Computed values

- SnSi3 [P-4m2]: r2SCAN+rVV10 particle elongation (Gibbs–Wulff construction) 1, Wulff shape flatness 1.05, proportion of the equilibrium particle surface occupied by the dominant facet type 42 %, ⟨γ⟩_Wulff 1.24 J/m2, E_form (5 nm NP) 0.346 eV atom⁻¹, sphericity Ψ of the equilibrium particle shape 0.97
- HgZn3Te4 [P-43m]: r2SCAN+rVV10 volume 30 A^3/atom